First-principles data

1. silyl-transfer reaction MoI4 + SiH2Cl2 → Mo(SiHCl2)I3 + HI in the gas phase: ωB97X-D3(BJ) reacting Mo-I bond length in reactant 1 2.53 angstrom, MBO(Mo–I) for the reacting bond in the first reactant 1.28, Hirshfeld charge of Mo in the first reactant 0.34 e, length of the reacting H–Si bond in the second reactant 1.47 angstrom, second-reactant Mayer bond order for the H–Si bond that undergoes reaction 0.94
2. amorphous In-Ga-Zn oxide (In:Ga:Zn = 1:3:2), O atom (neighbours Ga at 1.84 Å (which has 3 O), Zn at 1.94 Å (4 O), Ga at 2.17 Å (5 O), In at 2.28 Å (5 O); 2.93 Å from the defect) at interstitial H (charge -1; as H on metal; nearest metals Ga at 1.6 Å, Zn at 1.8 Å, Ga at 3.1 Å, In at 3.2 Å and Ga at 3.3 Å): r2SCAN meta-GGA (remark: such values missed their lab check; a learned potential made the glass; usually not the lowest form at this charge) C_Q (e²qQ/h) of ¹⁷O -2.01 MHz, quadrupole asymmetry parameter η 0.87
3. reconstructed amorphous SiO2 with F, one impact of a neutral 5 eV O atom, θ = 0°, impact point 0.1 Å from the uppermost Si atom, impact parameter 0.89 Å to an F at +0.8 Å and 0.10 Å to an Si at −0.4 Å relative to the top, T_s = 0 K, depth positive below the highest host atom, negative above: r2SCAN molecular dynamics (remark: the total energy wasn't well conserved; one trajectory, not a mean; a learned potential made the glass) kinetic energy of the projectile at t = 1.2 fs 5.02 eV, kinetic energy of the projectile at t = 9.3 fs 4.95 eV, kinetic energy of the projectile at t = 17.7 fs 3.85 eV, kinetic energy of the projectile at t = 21.9 fs 2.53 eV, kinetic energy of the projectile at t = 30.7 fs 1.79 eV, kinetic energy of the projectile at t = 45 fs 1.31 eV
4. bond-breaking step N2O* → N2* + O* on oxygen-precovered ruthenium (0001), 9.8 O nm⁻², 1.02 nm² surface supercell: RPBE//rev-vdW-DF2 (remark: the barrier may be too high, as the path starts above the reactants' lowest state) energy barrier for the surface reaction from the adsorbed initial state 0.72 eV, reverse E_a relative to isolated adsorbed products 2.69 eV, transition-state energy referenced to the vapor-phase reactant 0.65 eV, TS energy shift, covered minus clean surface, gas-referenced 0.78 eV
5. bismuth diffusion along the Σ11 (113)[1-10] symmetric tilt grain boundary in face-centered cubic iridium: r2SCAN meta-GGA (remark: this method missed its lab check) Bi_Ir–V_Ir pair migration barrier along [1-10] 2.66 eV, Bi_Ir–V_Ir pair migration barrier along [33-2] 3.51 eV
6. low-density amorphous InGaZnO4 (4.75 g/cm³), In atom (with a share of the trapped electrons; neighbours O at 2.11, 2.13 and 2.13 Å; nearest metal Ga at 2.63 Å; 1.46 Å from the defect) at an O vacancy (charge 0; the missing O was bonded to 2 In and 1 Ga; nearest metals In at 1.5 Å, Ga at 1.7 Å, Zn at 2.5 Å, In at 2.7 Å and Ga at 3.0 Å): r2SCAN ΔSCF (remark: not checked against measurements; a learned potential made the glass; includes a lasting rearrangement of the glass) In 3d binding energy relative to the average for indium in the defect-free film -0.05 eV
7. Hf in place of one Ru atom in the top plane of the Al/Ru-terminated RuAl(110) surface: rev-vdW-DF2 (remark: this method missed its lab check on pure metals) substitution energy E_sub (Hf on the Ru site, elemental solid reference states) -0.68 eV, segregation energy ΔE_seg referenced to a like site 4.2 Å beneath the surface (negative values favour this site) -0.89 eV
8. Si-F bond breaking on halogen-etched silicon with H2O as the attacking species (Si(SiH3)3-F cluster, aq.), associative pathway in pure water, 4 extra explicit H2O: LC-ωPBE-D3(BJ)/SMD//B3LYP-D4 (remark: this method missed its lab check; in ωB97M-V/SMD it lies below a neighboring minimum, so is no barrier from that side) G(TS2) − G(separated reactants) for H transfer at 25 °C 72.7 kJ/mol, Gibbs free energy of the third transition state (Si–F cleavage with 3 H transfers) relative to the separated reactants at 25 °C 69.8 kJ/mol